A surface Mo atom (bonded to 10 Mo, and to O and C of the adsorbate; 0.1 Å above the adsorbate-free surface's top heavy atom) beside the adsorbed product of the step OMe* → O* + CH3* (earlier: OMe is adsorbed alone) on adsorbate-free Mo(110) (surface coverage 0.89 nm⁻²) was studied in r²SCAN ΔSCF on r²SCAN+rVV10 geometries (remark: the product may have lower forms), where its BE(Mo 3d5/2) relative to the Fermi edge with single-line experimental calibration equals 227.91 eV, its ΔEB(Mo 3d5/2) relative to the substrate line equals 0.02 eV, its Mo 3d5/2 XPS shift due to initial-state effects, measured from the substrate's own peak equals 0.10 eV and its relaxation contribution to the Mo 3d5/2 chemical shift with respect to the substrate peak equals -0.08 eV.